| Formula | System | Theory | Remark | Result |
|---|---|---|---|---|
| clean rutile GeO2 (110) surface | ordered monolayer of the sulfonic acid C6H6O3S (R-SO3H → RSO3* + H*, R = phenyl, H* on a surface anion), Γ = 2.8 molecules nm⁻², 1/cell | r²SCAN+rVV10 on rev-vdW-DF2 geometries | this kind of calculation missed its lab check; sensitive to the slab's thickness; such changes were mostly too negative | work function shift ΔΦ on coating (vacuum-level step, excluding band bending) -2.47 eV |
| bare GaN(10-10) | ordered monolayer of the carboxylic acid C12H22O2 (R-COOH → RCOO* + H*, R = undec-10-enyl, H* on a surface anion), 3.04 molecules per nm², 1 per cell | rev-vdW-DF2 | this kind of calculation missed its lab check; such changes were mostly too negative | work function shift ΔΦ on coating (vacuum-level step, excluding band bending) -1.12 eV |
| (0001) face of bare cobalt | ordered monolayer of the phosphonic acid C10H6F17O3P (R-PO(OH)2 → RPO3H* + ½ H2, R = 1H,1H,2H,2H-perfluorodecyl), Γ = 2.72 molecules nm⁻², 1/cell | BEEF-vdW on rev-vdW-DF2 geometries | this kind of calculation missed its lab check; such changes were mostly too negative | coating-induced work function change -0.62 eV |
| wurtzite ZnO, clean (10-10) surface | ordered monolayer of the amine C4H11N (R-NH2 → RNH2*, R = butyl), Γ = 4.47 molecules nm⁻², 3/cell | rev-vdW-DF2 | this kind of calculation missed its lab check; such changes were mostly too negative | work function shift ΔΦ on coating (vacuum-level step, excluding band bending) -2.60 eV |
| tetragonal W2N of β-Mo2N type, bare (001) surface | ordered monolayer of the amine C12H27N (R-NH2 → RNH2*, R = dodecyl), Γ = 5.46 molecules nm⁻², 1/cell | BEEF-vdW on rev-vdW-DF2 geometries | this kind of calculation missed its lab check; such changes were mostly too negative; its size may be too small, as electrons can leak through the layer | coating-induced work function change -2.30 eV |
| (0001) face of bare titanium | ordered monolayer of the phosphonic acid C8H19O3P (R-PO(OH)2 → RPO3H* + ½ H2, R = octyl), Γ = 3.37 molecules nm⁻², 1/cell | rev-vdW-DF2 | this kind of calculation missed its lab check; r2SCAN+rVV10's magnetism here may be an artefact; such changes were mostly too negative; a packing that reacted further is lower, so the layer may not last; without spin, though the layer may be magnetic | coating-induced work function change -1.87 eV |
| adsorbate-free AlN(10-10) | ordered monolayer of the alcohol C8H18O (R-OH → RO* + H*, R = octyl, H* on a surface anion), Γ = 3.24 molecules nm⁻², 1/cell | optB88-vdW on rev-vdW-DF2 geometries | this kind of calculation missed its lab check; such changes were mostly too negative | work function shift ΔΦ on coating (vacuum-level step, excluding band bending) 0.09 eV |
| diamond(111):H at full coverage (one H per topmost C atom) | ordered monolayer of the alkene C8H8 (C-H* + R-CH=CH2 → C-CH2CH2R*, R = phenyl), Γ = 3.65 molecules nm⁻², 1/cell | rev-vdW-DF2 | this kind of calculation missed its lab check; such changes were mostly too negative | work function shift ΔΦ on coating (vacuum-level step, excluding band bending) -0.04 eV |
| (110) face of bare tantalum | ordered monolayer of the phosphonic acid C2H7O3P (R-PO(OH)2 → RPO3H* + ½ H2, R = ethyl), Γ = 5.21 molecules nm⁻², 2/cell | rev-vdW-DF2 | this kind of calculation missed its lab check; such changes were mostly too negative | coating-induced work function change -2.82 eV |
| clean θ-TaN(0001) (Ta-terminated) | ordered monolayer of the amine C10H6F17N (R-NH2 → RNH2*, R = 1H,1H,2H,2H-perfluorodecyl), Γ = 2.69 molecules nm⁻², 1/cell | optB88-vdW on rev-vdW-DF2 geometries | this kind of calculation missed its lab check; such changes were mostly too negative; noisy by about 0.05 eV | coating-induced work function change -1.27 eV |
| (111) face of bare aluminum | ordered monolayer of the sulfonic acid C12H26O3S (R-SO3H → RSO3* + ½ H2, R = dodecyl), Γ = 3.63 molecules nm⁻², 1/cell | optB88-vdW on rev-vdW-DF2 geometries | this kind of calculation missed its lab check; such changes were mostly too negative; noisy by about 0.05 eV; a thicker slab binds a little more weakly | coating-induced work function change -1.06 eV |
| bare tetragonal SrTiO3(001), TiO2-ended | ordered monolayer of the alcohol C4H10O (R-OH → RO* + H*, R = butyl, H* on a surface anion), Γ = 3.3 molecules nm⁻², 1/cell | rev-vdW-DF2 | this kind of calculation missed its lab check; such changes were mostly too negative | work function shift ΔΦ on coating (vacuum-level step, excluding band bending) -0.70 eV |
| adsorbate-free MgO(100) | ordered monolayer of the amine C8H19N (R-NH2 → RNH2*, R = octyl), Γ = 4.55 molecules nm⁻², 2/cell | rev-vdW-DF2 | this kind of calculation missed its lab check; such changes were mostly too negative | work function shift ΔΦ on coating (vacuum-level step, excluding band bending) -1.53 eV |
| adsorbate-free RuO2(110) | ordered monolayer of the carboxylic acid C13H26O2 (R-COOH → RCOO* + H*, R = dodecyl, H* on a surface anion), Γ = 5.1 molecules nm⁻², 2/cell | rev-vdW-DF2 | this kind of calculation missed its lab check; r2SCAN+rVV10's magnetism here may be an artefact; such changes were mostly too negative; not every molecule is bonded to the surface; protons moved, so the layer isn't quite the equation's product; without spin, though the layer may be magnetic | coating-induced work function change -1.32 eV |
| (111) face of bare silver | ordered monolayer of the thiol C12H23F3S (R-SH → RS* + ½ H2, R = 12,12,12-trifluorododecyl), Γ = 4.63 molecules nm⁻², 1/cell | BEEF-vdW on rev-vdW-DF2 geometries | this kind of calculation missed its lab check; without the metal adatoms that real thiolates bind; such changes were mostly too negative | coating-induced work function change 0.86 eV |
| clean β-Ga2O3(010) | ordered monolayer of the phosphonic acid C4H11O3P (R-PO(OH)2 → RPO3H* + H*, R = butyl, H* on a surface anion), Γ = 2.91 molecules nm⁻², 2/cell | rev-vdW-DF2 | this kind of calculation missed its lab check; such changes were mostly too negative; protons moved, so the layer isn't quite the equation's product; includes a rearrangement of the surface | work function shift ΔΦ on coating (vacuum-level step, excluding band bending) -0.94 eV |